Relaxed structures from a DFT study of a Ge vacancy near the interface of Al2O3 on Ge(001)

They can include metastable forms and reference structures, such as a clean host or a free molecule. Learned potentials proposed many of the starting structures, and made any amorphous part.

A periodic cell (Al52Ge95H4O90, charge +1, net moment 1 μB), relaxed in r2SCAN:
241
Lattice="11.3521 0 0 0 11.3521 0 0.9681 0.4424 29.8057" pbc="T T T"
O 8.542 8.734 0.087
Ge 5.031 10.555 0.391
Ge 2.084 1.949 0.498
Ge 4.419 4.218 0.465
Ge 7.5 1.406 0.675
Ge 10.601 4.85 0.692
Ge 1.083 6.516 0.793
Ge 7.476 7.426 0.816
Ge 9.898 9.689 0.867
Ge 3.363 0.291 1.868
Ge 5.987 2.913 1.927
Ge 0.31 3.011 1.886
Ge 3.09 5.718 1.956
Ge 5.836 8.778 1.951
Ge 8.861 5.819 2.073
Ge 0.265 8.445 2.082
Ge 8.789 0.037 2.199
Ge 1.782 10.095 3.201
Ge 4.488 7.234 3.31
Ge 10.313 1.528 3.361
Ge 1.765 4.272 3.44
Ge 7.363 4.383 3.354
Ge 4.639 1.558 3.482
Ge 7.333 9.971 3.52
Ge 10.187 7.194 3.599
Ge 0.378 0.092 4.766
Ge 8.831 2.944 4.768
Ge 5.948 5.827 4.768
Ge 3.104 8.652 4.758
Ge 5.985 0.096 4.913
Ge 3.164 2.911 4.9
Ge 0.317 5.698 4.861
Ge 8.771 8.606 4.965
Ge 7.449 1.526 6.237
Ge 4.575 4.396 6.226
Ge 1.708 7.197 6.193
Ge 10.26 10.058 6.225
Ge 1.748 1.467 6.274
Ge 10.232 4.31 6.262
Ge 7.353 7.156 6.302
Ge 4.535 10.009 6.252
Ge 6.017 2.964 7.627
Ge 3.12 5.785 7.644
Ge 0.289 8.586 7.634
Ge 0.289 2.874 7.684
Ge 8.818 5.737 7.685
Ge 5.942 8.594 7.704
Ge 3.153 11.414 7.708
Ge 8.84 11.447 7.678
Ge 4.621 1.537 9.042
Ge 1.699 9.972 9.05
Ge 10.244 1.463 9.127
Ge 1.721 4.323 9.062
Ge 7.419 4.325 9.101
Ge 4.505 7.181 9.093
Ge 10.242 7.166 9.09
Ge 7.401 10.015 9.099
Ge 3.154 2.88 10.488
Ge 8.808 2.869 10.531
Ge 5.936 5.743 10.457
Ge 11.679 5.734 10.52
Ge 3.103 8.62 10.52
Ge 8.851 8.612 10.533
Ge 0.359 11.394 10.513
Ge 5.974 11.459 10.527
Ge 7.29 7.216 11.832
Ge 1.985 1.233 11.912
Ge 10.322 4.204 11.901
Ge 4.577 4.306 11.899
Ge 1.71 7.183 11.949
Ge 4.269 10.296 11.9
Ge 7.404 1.496 12.01
Ge 10.325 9.997 11.973
Ge 8.679 5.609 13.172
Ge 5.856 8.809 13.215
Ge 3.184 5.757 13.303
Ge 0.482 2.707 13.374
Ge 5.803 2.793 13.42
Ge 8.972 11.452 13.395
Ge 11.667 8.54 13.467
Ge 10.003 7.073 14.5
Ge 7.374 10.094 14.634
Ge 4.366 1.104 14.659
Ge 7.379 4.219 14.709
Ge 1.83 4.281 14.711
Ge 4.602 7.262 14.662
Ge 10.266 1.577 14.985
Ge 11.44 5.626 15.779
Ge 3.152 8.842 15.898
Ge 6.362 0.484 15.965
Ge 6.293 6.031 15.985
Ge 8.582 8.496 15.999
Ge 0.653 8.978 15.996
Ge 3.211 2.753 16.154
Ge 7.809 2.465 16.451
Ge 0.628 0.556 16.74
O 0.873 7.037 16.706
O 7.484 7.199 16.701
H 10.741 4.832 16.896
O 1.766 2.005 17.186
O 3.844 9.49 17.316
O 6.379 3.175 17.401
O 9.175 9.381 17.366
H 6.077 11.458 17.407
O 3.615 3.591 17.687
O 5.755 5.869 17.704
O 8.703 2.344 18.071
O 6.574 9.178 18.188
O 11.667 11.217 18.278
Al 5.221 4.269 18.424
Al 0.855 6.797 18.507
Al 6.614 7.358 18.535
Al 1.831 3.25 18.587
Al 4.893 9.296 18.673
O 1.687 5.188 18.752
Al 7.052 2.462 19.03
O 11.395 3.135 19.015
O 1.23 8.41 18.981
Al 8.35 9.386 18.974
O 5.77 1.345 19.257
O 10.698 6.237 19.356
O 8.127 7.59 19.425
Al 11.678 9.83 19.427
O 5.046 7.755 19.518
Al 9.873 2.256 19.57
O 6.591 4.01 19.737
O 4.359 4.859 19.851
O 10.052 9.198 19.857
O 4.5 10.447 19.946
O 7.72 10.697 20.044
Al 11.157 4.628 20.078
O 2.485 3.109 20.233
Al 2.69 5.031 20.301
Al 6.049 11.367 20.255
O 8.113 1.928 20.376
Al 9.755 7.47 20.352
O 10.27 0.732 20.591
O 9.755 3.771 20.735
O 1.373 10.694 20.736
O 2.938 6.676 21.054
Al 3.126 10.529 21.101
Al 5.614 4.48 21.153
Al 4.531 7.56 21.227
O 1.058 5.044 21.267
Al 8.562 0.333 21.372
Al 11.637 0.472 21.676
Al 8.401 3.143 21.656
O 5.651 6.189 21.685
O 11.173 7.445 21.721
O 8.781 6.998 21.846
Al 2.741 2.46 21.867
Al 1.4 6.678 21.932
O 3.47 0.709 22.015
O 3.539 9.039 22.002
O 6.293 11.574 22.023
O 4.573 3.336 22.073
O 6.261 8.564 22.106
O 0.985 1.933 22.327
Al 7.072 7.022 22.295
O 7.245 4.244 22.357
O 8.812 1.69 22.605
O 8.518 10.36 22.693
Al 4.919 0.645 23.079
Al 10.055 7.136 23.067
Al 6.775 9.906 23.126
O 11.278 10.921 23.173
O 2.58 3.297 23.505
O 1.727 6.736 23.594
Al 4.3 3.494 23.824
Al 3.871 9.099 23.758
O 5.122 10.416 23.88
O 7.385 6.467 23.964
Al 9.77 10.276 23.995
Al 0.912 2.715 24.06
Al 7.117 4.613 24.119
O 10.396 5.808 24.235
O 10.016 8.48 24.193
O 4.833 1.866 24.334
Al 8.87 1.855 24.315
O 4.452 7.635 24.395
O 10.3 2.914 24.451
O 5.312 4.801 24.536
O 7.378 2.787 24.602
O 2.596 10.031 24.643
Al 1.059 10.931 24.569
Al 12.145 5.941 24.727
O 7.149 9.146 24.849
O 9.028 11.588 25.025
O 1.331 1.252 25.062
O 0.881 4.259 25.195
Al 9.949 4.426 25.408
Al 4.917 6.372 25.436
Al 7.655 7.492 25.38
O 11.224 10.089 25.595
O 8.168 4.741 25.693
Al 10.738 8.27 25.948
Al 5.176 1.497 26.072
O 6.581 0.405 26.212
O 12.035 6.989 26.153
Al 6.43 9.996 26.285
Al 7.308 3.271 26.357
O 9.062 7.651 26.414
Al 3.258 10.149 26.366
O 3.735 0.581 26.464
O 6.352 6.906 26.477
O 2.781 3.097 26.647
O 3.792 5.889 26.716
Al 2.137 1.444 26.767
O 5.648 3.017 26.842
Al 8.397 11.698 26.763
O 8.508 2.171 26.957
Al 0.934 3.848 26.967
O 2.775 8.512 26.973
O 4.893 9.608 26.977
O 10.468 4.069 27.068
O 1.703 10.971 27.231
Al 2.169 6.832 27.269
O 7.923 9.974 27.343
Al 11.271 10.587 27.439
O 11.954 2.177 27.504
Al 3.512 4.34 27.588
O 9.993 11.76 27.601
O 10.725 8.92 27.666
Al 10.157 2.291 27.777
O 1.814 5.084 27.876
Al 8.993 8.672 27.943
Al 6.408 6.828 28.277
Al 3.906 8.62 28.437
H 5.566 10.534 28.833
O 6.268 5.186 28.872
O 8.017 7.454 28.892
O 2.635 1.352 28.967
O 2.569 7.328 28.976
Al 2.152 11.031 28.993
H 10.98 5.028 29.126
O 5.265 7.787 29.087
O 11.788 10.796 29.319
O 3.989 3.755 29.356
O 9.641 2.602 29.458
O 3.318 9.92 29.472
O 7.343 0.73 29.66

A periodic cell (Al52Ge95H4O90, charge +2), relaxed in r2SCAN:
241
Lattice="11.3521 0 0 0 11.3521 0 0.9681 0.4424 29.8057" pbc="T T T"
O 8.547 8.735 0.095
Ge 5.026 10.553 0.378
Ge 2.087 1.949 0.491
Ge 4.423 4.218 0.453
Ge 7.507 1.405 0.666
Ge 10.594 4.845 0.671
Ge 1.077 6.513 0.78
Ge 7.478 7.428 0.807
Ge 9.902 9.69 0.86
Ge 3.361 0.289 1.865
Ge 5.991 2.917 1.936
Ge 0.31 3.013 1.878
Ge 5.833 8.779 1.945
Ge 3.091 5.721 1.956
Ge 8.862 5.815 2.066
Ge 0.275 8.447 2.088
Ge 8.792 0.036 2.209
Ge 1.786 10.099 3.197
Ge 4.489 7.235 3.303
Ge 10.314 1.532 3.354
Ge 1.76 4.278 3.43
Ge 7.365 4.387 3.353
Ge 4.637 1.559 3.474
Ge 7.327 9.973 3.513
Ge 10.182 7.198 3.588
Ge 0.378 0.091 4.769
Ge 8.834 2.948 4.774
Ge 5.945 5.83 4.773
Ge 3.103 8.654 4.761
Ge 5.981 0.101 4.921
Ge 3.16 2.916 4.9
Ge 0.314 5.699 4.864
Ge 8.768 8.607 4.97
Ge 7.45 1.528 6.234
Ge 4.571 4.397 6.222
Ge 1.706 7.199 6.187
Ge 10.257 10.062 6.223
Ge 1.744 1.473 6.269
Ge 10.23 4.313 6.265
Ge 7.347 7.161 6.307
Ge 4.532 10.01 6.252
Ge 6.014 2.966 7.633
Ge 0.286 8.584 7.642
Ge 0.289 2.877 7.691
Ge 8.814 5.74 7.691
Ge 3.115 5.789 7.651
Ge 5.937 8.6 7.714
Ge 3.147 11.418 7.709
Ge 8.836 11.448 7.687
Ge 4.617 1.538 9.037
Ge 1.692 9.978 9.047
Ge 10.244 1.464 9.128
Ge 1.723 4.322 9.065
Ge 7.415 4.327 9.105
Ge 4.494 7.19 9.1
Ge 10.239 7.167 9.096
Ge 7.394 10.021 9.11
Ge 3.157 2.88 10.491
Ge 8.806 2.869 10.534
Ge 5.929 5.748 10.461
Ge 11.678 5.735 10.528
Ge 3.089 8.631 10.535
Ge 8.844 8.613 10.542
Ge 0.349 11.39 10.519
Ge 5.97 11.473 10.536
Ge 7.278 7.221 11.843
Ge 1.993 1.218 11.904
Ge 10.326 4.197 11.907
Ge 4.577 4.305 11.899
Ge 4.252 10.324 11.914
Ge 7.408 1.499 12.014
Ge 1.706 7.183 11.954
Ge 10.329 9.984 11.979
Ge 8.677 5.609 13.171
Ge 5.839 8.816 13.229
Ge 3.182 5.754 13.312
Ge 0.493 2.693 13.376
Ge 5.808 2.8 13.43
Ge 8.971 11.445 13.403
Ge 11.675 8.547 13.494
Ge 10 7.072 14.495
Ge 7.37 10.092 14.642
Ge 4.381 1.105 14.654
Ge 7.387 4.221 14.713
Ge 1.825 4.276 14.712
Ge 4.6 7.252 14.671
Ge 10.266 1.582 14.986
Ge 11.423 5.613 15.777
Ge 3.143 8.802 15.934
Ge 6.368 0.485 15.975
Ge 6.297 6.025 15.991
Ge 8.581 8.489 16.002
Ge 0.651 8.952 16.047
Ge 3.213 2.75 16.156
Ge 7.806 2.47 16.457
Ge 0.609 0.58 16.745
O 0.856 7.021 16.708
O 7.487 7.193 16.7
H 10.726 4.813 16.891
O 1.763 2.007 17.183
O 3.868 9.509 17.303
O 6.376 3.177 17.399
O 9.184 9.374 17.364
H 6.077 11.474 17.419
O 3.615 3.588 17.684
O 5.755 5.868 17.705
O 8.702 2.346 18.068
O 6.582 9.175 18.183
O 11.662 11.217 18.271
Al 5.22 4.269 18.427
Al 0.852 6.79 18.513
Al 6.614 7.357 18.54
Al 1.829 3.252 18.59
O 1.688 5.186 18.749
Al 4.903 9.303 18.672
O 1.224 8.418 18.943
Al 7.051 2.462 19.032
O 11.393 3.134 19.014
Al 8.353 9.384 18.976
O 5.772 1.34 19.249
O 10.699 6.234 19.36
O 8.129 7.588 19.425
Al 11.676 9.832 19.427
O 5.046 7.759 19.513
Al 9.872 2.256 19.574
O 6.589 4.009 19.736
O 4.358 4.861 19.85
O 10.053 9.196 19.856
O 4.503 10.45 19.945
O 7.721 10.696 20.042
Al 11.155 4.626 20.084
O 2.486 3.108 20.231
Al 2.69 5.031 20.302
Al 6.051 11.369 20.258
O 8.113 1.926 20.374
Al 9.754 7.468 20.356
O 10.271 0.729 20.586
O 9.753 3.769 20.735
O 1.374 10.691 20.73
O 2.932 6.681 21.044
Al 3.128 10.53 21.098
Al 5.614 4.481 21.155
Al 4.528 7.561 21.222
O 1.059 5.041 21.268
Al 8.564 0.332 21.371
Al 11.637 0.471 21.673
Al 8.398 3.142 21.656
O 5.649 6.191 21.681
O 11.175 7.444 21.72
O 8.781 6.997 21.848
Al 2.739 2.459 21.866
Al 1.4 6.675 21.934
O 3.469 0.708 22.014
O 3.54 9.04 21.998
O 6.293 11.575 22.023
O 4.57 3.337 22.07
O 6.262 8.567 22.105
O 0.983 1.932 22.323
Al 7.07 7.024 22.295
O 7.242 4.241 22.358
O 8.814 1.69 22.602
O 8.518 10.361 22.691
Al 4.918 0.646 23.079
Al 10.056 7.135 23.067
Al 6.776 9.908 23.124
O 11.277 10.918 23.169
O 2.577 3.296 23.503
O 1.732 6.734 23.595
Al 4.297 3.496 23.822
Al 3.873 9.099 23.753
O 5.123 10.418 23.882
O 7.382 6.466 23.964
Al 9.769 10.275 23.993
Al 0.91 2.714 24.056
Al 7.117 4.611 24.12
O 10.398 5.809 24.237
O 10.017 8.48 24.193
O 4.832 1.869 24.332
Al 8.871 1.855 24.311
O 4.455 7.638 24.395
O 10.3 2.913 24.454
O 5.312 4.8 24.534
O 7.38 2.784 24.607
O 2.597 10.028 24.641
Al 1.06 10.927 24.561
Al 12.147 5.939 24.726
O 7.151 9.149 24.848
O 9.03 11.59 25.026
O 1.329 1.247 25.056
O 0.881 4.257 25.196
Al 9.95 4.426 25.41
Al 4.922 6.372 25.429
Al 7.656 7.494 25.375
O 11.228 10.087 25.593
O 8.169 4.74 25.696
Al 10.743 8.267 25.945
Al 5.173 1.5 26.069
O 6.58 0.41 26.215
O 12.041 6.985 26.155
Al 6.43 10 26.28
Al 7.307 3.272 26.36
O 9.064 7.649 26.41
Al 3.261 10.145 26.359
O 3.736 0.578 26.461
O 6.354 6.91 26.476
O 2.784 3.09 26.637
O 3.8 5.887 26.712
Al 2.136 1.439 26.751
O 5.64 3.025 26.844
Al 8.397 11.702 26.761
O 8.502 2.173 26.975
Al 0.942 3.844 26.965
O 2.783 8.509 26.974
O 4.897 9.611 26.987
O 10.473 4.066 27.071
O 1.706 10.967 27.231
Al 2.179 6.826 27.262
O 7.922 9.978 27.344
Al 11.272 10.587 27.428
O 11.96 2.173 27.503
O 9.995 0.409 27.601
Al 3.53 4.328 27.569
O 10.724 8.922 27.666
Al 10.162 2.291 27.771
O 1.83 5.076 27.878
Al 8.992 8.673 27.927
Al 6.409 6.831 28.271
Al 3.915 8.624 28.433
H 5.566 10.544 28.813
O 6.28 5.188 28.872
O 8.02 7.46 28.889
O 2.641 1.349 28.969
O 2.573 7.328 28.973
Al 2.158 11.028 28.987
H 10.97 5.024 29.106
O 5.267 7.783 29.093
O 11.792 10.797 29.321
O 4.002 3.748 29.353
O 9.656 2.599 29.464
O 3.323 9.919 29.479
O 7.344 0.731 29.67

A periodic cell (Al52Ge95H4O90, charge -1, net moment 1 μB), relaxed in r2SCAN:
241
Lattice="11.3521 0 0 0 11.3521 0 0.9681 0.4424 29.8057" pbc="T T T"
O 8.539 8.704 0.083
Ge 2.082 1.935 0.504
Ge 4.414 4.194 0.474
Ge 5.056 10.528 0.455
Ge 7.496 1.387 0.703
Ge 10.624 4.836 0.756
Ge 1.099 6.506 0.817
Ge 7.478 7.403 0.853
Ge 9.901 9.675 0.877
Ge 3.371 0.28 1.885
Ge 5.997 2.897 1.923
Ge 0.335 2.99 1.931
Ge 3.111 5.703 1.955
Ge 5.871 8.762 2.017
Ge 8.878 5.811 2.117
Ge 0.271 8.437 2.072
Ge 8.805 11.378 2.197
Ge 1.794 10.067 3.236
Ge 10.332 1.497 3.399
Ge 7.38 4.354 3.384
Ge 4.511 7.197 3.353
Ge 4.667 1.539 3.499
Ge 1.811 4.255 3.469
Ge 10.234 7.187 3.629
Ge 7.389 9.955 3.564
Ge 0.406 0.076 4.796
Ge 8.853 2.915 4.795
Ge 5.98 5.793 4.802
Ge 3.131 8.622 4.783
Ge 6.019 0.076 4.917
Ge 3.209 2.887 4.915
Ge 0.366 5.694 4.872
Ge 8.825 8.593 4.991
Ge 1.795 1.446 6.3
Ge 7.461 1.503 6.28
Ge 10.288 4.293 6.262
Ge 4.615 4.352 6.275
Ge 7.408 7.135 6.316
Ge 1.758 7.166 6.256
Ge 4.581 9.981 6.262
Ge 10.299 10.047 6.28
Ge 0.352 2.881 7.687
Ge 6.04 2.922 7.695
Ge 3.188 5.742 7.694
Ge 8.869 5.703 7.679
Ge 0.343 8.581 7.672
Ge 6.002 8.573 7.703
Ge 3.217 11.389 7.711
Ge 8.861 11.442 7.714
Ge 4.642 1.472 9.13
Ge 10.279 1.501 9.115
Ge 1.802 4.271 9.135
Ge 7.483 4.304 9.124
Ge 4.625 7.127 9.111
Ge 10.284 7.136 9.092
Ge 1.79 9.961 9.082
Ge 7.413 10.008 9.139
Ge 0.395 11.436 10.433
Ge 0.373 5.714 10.517
Ge 6.05 5.7 10.522
Ge 3.21 8.538 10.487
Ge 8.859 8.556 10.503
Ge 3.221 2.832 10.602
Ge 8.85 2.872 10.574
Ge 6.016 11.427 10.628
Ge 10.383 9.977 11.794
Ge 10.309 4.301 11.947
Ge 1.811 7.126 11.924
Ge 7.423 7.158 11.948
Ge 1.825 1.297 12.014
Ge 4.771 4.202 11.98
Ge 4.409 10.059 11.976
Ge 7.455 1.519 12.088
Ge 11.729 2.79 13.335
Ge 3.354 5.716 13.267
Ge 5.888 8.613 13.269
Ge 0.672 8.87 13.258
Ge 9.087 11.396 13.271
Ge 8.954 5.798 13.352
Ge 5.922 2.734 13.674
Ge 2.614 10.822 13.657
Ge 7.498 10.001 14.49
Ge 1.925 4.227 14.59
Ge 10.446 7.361 14.589
Ge 7.581 4.27 14.786
Ge 4.484 7.271 14.809
Ge 10.567 1.275 14.926
Ge 11.832 5.78 15.825
Ge 7.177 0.469 16.032
Ge 6.332 6.057 15.97
Ge 8.706 8.499 15.987
Ge 8.712 2.432 16.097
Ge 2.492 8.596 16.109
Ge 3.145 2.711 16.265
O 7.518 7.253 16.682
Ge 1.022 11.504 16.697
H 10.965 5.014 16.854
O 1.388 6.956 16.915
Ge 5.266 1.55 16.959
O 1.763 1.955 17.267
O 5.999 3.201 17.356
O 3.447 9.194 17.448
O 9.181 9.369 17.405
H 7.714 11.287 17.363
O 3.407 3.786 17.713
O 5.771 5.922 17.724
O 8.742 2.533 17.977
O 6.372 9.217 18.14
O 11.649 11.012 18.201
Al 5.044 4.412 18.418
Al 6.561 7.431 18.495
Al 1.757 3.228 18.622
Al 0.885 6.786 18.62
Al 4.673 9.198 18.626
O 5.827 1.245 18.796
Al 7.079 2.602 18.806
O 1.532 5.122 18.956
Al 8.368 9.394 18.972
O 11.352 3.097 19.054
O 1.217 8.323 19.281
O 10.643 6.247 19.373
O 8.051 7.644 19.43
Al 9.825 2.271 19.545
Al 11.648 9.773 19.456
O 4.986 7.739 19.564
O 6.471 3.999 19.681
O 4.386 10.505 19.828
O 4.255 4.881 19.907
O 10.003 9.195 19.909
O 7.663 10.701 19.965
Al 5.989 11.328 20.009
Al 11.142 4.634 20.075
O 8.009 1.979 20.227
O 2.437 3.061 20.276
Al 2.595 4.962 20.432
Al 9.703 7.463 20.358
O 10.145 0.759 20.59
O 9.682 3.797 20.697
O 1.303 10.726 20.746
Al 5.544 4.465 21.147
O 2.864 6.619 21.145
Al 3.059 10.534 21.058
Al 4.439 7.506 21.23
Al 8.327 0.386 21.344
O 0.956 5.004 21.397
Al 11.524 0.475 21.649
Al 8.297 3.173 21.555
O 6.238 0.515 21.687
O 5.571 6.161 21.712
O 8.724 6.938 21.828
O 11.096 7.446 21.77
Al 2.658 2.399 21.895
O 3.425 0.697 21.982
Al 1.311 6.674 21.98
O 3.52 9.047 21.954
O 4.529 3.304 22.069
O 6.267 8.518 22.129
O 0.907 1.908 22.34
O 7.167 4.256 22.325
Al 7.022 6.956 22.279
O 8.663 1.738 22.538
O 8.374 10.41 22.713
Al 4.976 0.721 22.906
Al 9.964 7.118 23.082
Al 6.781 9.736 23.247
O 11.204 10.914 23.156
O 2.534 3.261 23.512
O 1.668 6.768 23.638
Al 3.88 9.155 23.704
O 5.181 10.471 23.692
Al 4.256 3.472 23.823
O 7.356 6.446 23.963
Al 9.707 10.285 23.972
Al 0.847 2.705 24.057
Al 7.057 4.598 24.11
O 9.894 8.486 24.192
O 4.835 1.84 24.27
Al 8.807 1.862 24.253
O 10.331 5.811 24.255
O 10.24 2.906 24.412
O 4.445 7.693 24.384
O 5.251 4.808 24.514
Al 1.023 10.926 24.54
O 7.335 2.794 24.591
O 2.599 10.062 24.602
Al 12.082 5.941 24.744
O 7.096 9.084 24.924
O 8.99 11.606 24.993
O 1.275 1.243 25.054
O 0.818 4.249 25.181
Al 9.899 4.406 25.4
Al 4.858 6.393 25.423
Al 7.632 7.418 25.421
O 11.206 10.064 25.569
O 8.119 4.739 25.69
Al 5.158 1.464 26.015
Al 10.682 8.27 25.951
O 11.968 6.981 26.167
O 6.558 11.72 26.192
O 3.704 0.58 26.421
Al 7.27 3.264 26.359
O 9.029 7.627 26.449
Al 6.417 9.968 26.365
Al 3.216 10.144 26.354
O 6.305 6.865 26.483
O 2.74 3.105 26.628
O 3.728 5.889 26.687
Al 8.374 11.7 26.748
Al 2.112 1.446 26.762
O 5.61 2.982 26.794
O 8.465 2.163 26.957
Al 0.889 3.84 26.96
O 2.723 8.507 26.951
O 4.846 9.598 26.956
O 10.421 4.049 27.051
O 1.681 10.973 27.214
Al 2.112 6.833 27.272
O 7.921 9.973 27.367
Al 11.255 10.583 27.433
O 11.924 2.173 27.495
Al 3.454 4.347 27.593
O 9.978 11.759 27.553
O 10.697 8.925 27.653
Al 10.124 2.28 27.779
O 1.761 5.084 27.859
Al 8.98 8.663 27.995
Al 6.383 6.802 28.293
Al 3.852 8.602 28.429
O 6.248 5.156 28.857
O 7.983 7.443 28.916
H 5.583 10.454 28.919
O 2.615 1.355 28.952
O 2.531 7.319 28.967
O 5.222 7.772 29.05
Al 2.124 11.038 28.989
H 11.008 5.005 29.191
O 3.959 3.758 29.338
O 11.76 10.792 29.297
O 3.284 9.916 29.441
O 9.623 2.573 29.452
O 7.349 0.7 29.67
